At the LAK ΔSCF on r²SCAN geometries level, an O atom (of a hydroxyl; neighbours Ga at 1.87 Å (which has 4 O), Zn at 2.08 Å (4 O), Zn at 2.20 Å (4 O); H at 0.974 Å; 0.97 Å from the defect) at interstitial H (charge +1; as a hydroxyl; nearest metals Zn at 2.5 Å, Ga at 2.5 Å, Zn at 2.6 Å, Zn at 2.9 Å and Zn at 3.1 Å) in a-Ga-Zn-O (cation ratio Ga:Zn = 1:2) (remark: a learned potential made the glass; without the cell's charged background, about 0.2 eV higher per unit of positive charge) shows an O 1s chemical shift in binding energy, referenced to the average of all O sites in the defect-free film of 1.93 eV. According to HSE06 ΔSCF on r²SCAN+rVV10 geometries, an O atom (in C4H11HfO2; bonded to C and Hf; one of 2 alike) of the adsorbed product of the step O-Hf(OEt)3* → O-HfH(OEt)2* + MeCH=O (earlier: Hf(OEt)4 monomer binds at O-H and loses OEt as EtOH) on α-cristobalite SiO2(101) with 4.9 single silanols per nm² (coverage 0.61 per nm²) (remark: not checked against measurements; the product may have lower forms) has a core-level O 1s binding-energy shift (relative to O bonded to C and Hf in gaseous Hf(OEt)4, a mean over 4 such atoms) of 0.18 eV. At the LAK ΔSCF on r²SCAN geometries level, an O atom (of a hydroxyl; neighbours Ga at 1.89 Å (which has 4 O), Ga at 1.92 Å (4 O); H at 0.973 Å; 0.97 Å from the defect) at interstitial H (charge +1; as a hydroxyl; nearest metals Ga at 2.4 Å, Ga at 2.5 Å, Ga at 2.7 Å, Ga at 3.0 Å and Ga at 3.5 Å) in Ga₂O₃ in the amorphous state (remark: a learned potential made the glass; includes a lasting rearrangement of the glass; without the cell's charged background, about 0.2 eV higher per unit of positive charge) shows an O 1s chemical shift in binding energy, referenced to the average of all O sites in the defect-free film of 1.78 eV. At the HSE06 ΔSCF on r²SCAN geometries level, N_O-Hf_La in A-La₂O₃ (charge -2, on the O site with 4 La at 2.37 to 2.45 Å, atom: O with 1 Hf at 2.23 Å, 4 La at 2.75 to 2.80 Å and 2 O at 2.81 Å, 2.2 Å from the defect) (remark: such values missed their lab check) shows a ΔEB(O 1s) relative to the same site in the perfect lattice of 0.01 eV and an O 1s core-level binding energy shift relative to the average over O sites in the perfect crystal of -0.25 eV. At the r²SCAN ΔSCF level, an O atom (of a hydroxyl; neighbours Ga at 1.95 Å (which has 5 O), In at 2.12 Å (6 O); H at 0.982 Å; 0.98 Å from the defect) at interstitial H (charge +1; as a hydroxyl; nearest metals Ga at 2.3 Å, Ga at 2.6 Å, In at 2.8 Å, Zn at 2.9 Å and In at 3.0 Å) in amorphous InGaZnO₄ quenched at 3 K/ps (remark: a learned potential made the glass; includes a lasting rearrangement of the glass; without the cell's charged background, about 0.2 eV higher per unit of positive charge) shows an O 1s chemical shift in binding energy, referenced to the average of all O sites in the defect-free film of 0.77 eV.